Simulation summary

CaSrTi2O6 (Amm2), -3% biaxial strain in the (001) plane, other dimensions held; r²SCAN+D3(BJ)-ATM; conduction-band effective mass 0.58 mₑ
ZnCdSSe (Pmm2, no. 25), under 1.5 GPa pressure; LDA (VWN); conduction-band effective mass 0.09 mₑ
Hf2Al2O7 (C2/m, no. 12); DFT-PBEsol; conduction-band effective mass 0.50 mₑ
LiNaO (P6_3/mmc, no. 194); DFT-PBEsol; conduction-band effective mass 0.42 mₑ
beta-BeO; DFT-PBEsol; conduction-band effective mass 0.58 mₑ
B2NP (R3m); GFN1-xTB (tight binding); conduction-band effective mass 0.70 mₑ
GaCaLi3Te4 (P-43m, no. 215); DFT-PBEsol; conduction-band effective mass 0.24 mₑ
CdZn3O4 (Cm); DFT (LDA) (remark: doubtful: the gap is so narrow that the bands may be inverted); conduction-band effective mass 0.07 mₑ
LuLaO3 (P3m1, no. 156); DFT-PBE (remark: doubtful); conduction-band effective mass 1.22 mₑ
AlGa3SbAs3 (Cm, no. 8); AM05; conduction-band effective mass 0.04 mₑ
H4NF-I; revPBE+D3(BJ); conduction-band effective mass 0.60 mₑ
TiZr3O6S2 (Pm, no. 6); DFT-PBE (remark: doubtful); conduction-band effective mass 2.99 mₑ
NaHSO4 (P2_1/c, no. 14), +3.6% shear deformation between [100] and [010]; DFT (r2SCAN); conduction-band effective mass 0.55 mₑ
Cd5STe4 (R3m), -0.8% uniaxial strain along [11-20]; DFT-PBEsol (remark: doubtful: the gap is so narrow that the bands may be inverted); conduction-band effective mass 0.05 mₑ
Ti2ZrHfO8 (C222, no. 21); DFT-PBE; conduction-band effective mass 0.73 mₑ
Al2ScBN4 (P3m1, no. 156); revTPSS; conduction-band effective mass 0.80 mₑ